| Compound | Symmetry | Method | Theoretical band gap with spin-orbit coupling [eV] |
|---|---|---|---|
| Nb2NiSn | P4/mmm, tetragonal | DFT-r2SCAN | 0.00 |